Computed values

polar orthorhombic (Pca21) HfO2 with Co on 6.25% of the cation sites and compensating vacancies on 3.12% of the O sites, zero stress, one Hf30Co2O62 special quasirandom structure (SQS) by r²SCAN+rVV10 (remark: not checked against measurements) => Hill average of the bulk modulus, KH 212 GPa, Hill-averaged shear modulus 105 GPa
single Re adatom on free-standing monolayer h-BN with an H-terminated six-atom ring vacancy (6 rim atoms, one H each) by rev-vdW-DF2 on r²SCAN+rVV10 geometries (remark: the same calculation in r2SCAN+rVV10 missed its lab check; a second code binds it more weakly; a lower state that displaces an atom of the sheet isn't counted) => binding energy at the most stable site, relative to the free atom (positive = bound) 0.09 eV
atomic H adsorbed on Si(111), with one CH3 on each top Si atom, coverage 0.87 per nm² by r²SCAN+rVV10 (remark: the gap nearly closes, so it's sensitive to the cell and method; at best metastable, as a reacted form is lower in r2SCAN+rVV10; a bond of the surface opens; some Bader basins are ill defined) => Bader net charge on the adsorbed molecule or its fragments -0.73 e
the reaction cyclo[CCHCHCHCHCH]* + O* → cyclo[CCCHCHCHCH]* + OH* on Rh(111) by RPBE//rev-vdW-DF2 => ETS − EIS, with the reactants adsorbed separately as the initial state 1.56 eV
amorphous InGaZnO4 (cooled at 3 K/ps), In atom (bonded to 5 O; to 6 O without the defect; 2.99 Å from the defect) at an O vacancy (charge +2; the missing O was bonded to 1 In, 1 Ga and 2 Zn; nearest metals Zn at 1.8 Å, Zn at 1.8 Å, Ga at 2.7 Å, In at 3.0 Å and Zn at 3.0 Å) by LAK on r²SCAN geometries (remark: such values missed their lab check, which had only other elements; a learned potential made the glass; includes a lasting rearrangement of the glass) => ¹¹⁵In NQCC (C_Q) -278 MHz
F2 adsorbate on monoclinic HfO2(001) bearing 7.6 bridging F per nm² from fluorination, associative (non-dissociative) adsorption at 0.95 nm⁻² by r²SCAN+rVV10 (remark: one of several forms of this termination; the surface is metastable, as it has a lower form; at best metastable, as a reacted form is lower in r2SCAN+rVV10) => shortest bond length between an F atom of the adsorbate and an Hf atom of the surface 2.55 Å, largest change in F–F bond distance upon adsorption 0.007 Å
Ge-doped monoclinic ZrO2 (P21/c) with 6.25% of cation sites doped and uncompensated O vacancies on 3.12% of O sites, zero stress, one Zr30Ge2O62 special quasirandom structure (SQS) by hybrid DFT (HSE06) (remark: not checked against measurements) => smallest of the three pseudocubic lattice parameters 5.149 Å, bpc (apc ≤ bpc ≤ cpc) 5.189 Å, largest of the three pseudocubic cell lengths 5.336 Å
gaseous TaMe3, name: trimethyltantalum by CCSD(T)//ωB97X-D3(BJ) (remark: not checked against measurements; a ground state's spin is unsure) => IP_vert 6.48 eV, adiabatic ionization energy 6.28 eV, adiabatic electron affinity EA_ad 0.45 eV, vertical photodetachment energy of the anion 0.70 eV
CO adsorbed on the bare (110) facet of Mo, associative (non-dissociative) adsorption at 0.89 nm⁻² by r²SCAN+rVV10 => Bader net charge on the adsorbed molecule or its fragments -1.14 e, adsorbate-induced work function change 0.08 eV
gas-phase reaction GaCl2(OCH2CF3) → GaCl2 + OCH2CF3 by CCSD(T)//PBE0-D3(BJ) (remark: not checked against measurements) => BDE_298 382.5 kJ/mol
Al2Pt [Fm-3m], V_Pt by RPBE + dilute-defect thermodynamics (remark: not checked against measurements) => effective energy of formation of the defect at low temperature, stoichiometric crystal 1.66 eV
ZB Al0.75Sc0.25N:Ca (Ca on 12.5% of cation sites, compensating V_N on 4.17% of N sites), zero stress, one Al30Sc12Ca6N46 special quasirandom structure (SQS) by DFT (LDA) (remark: not checked against measurements) => lattice parameter a 4.545 Å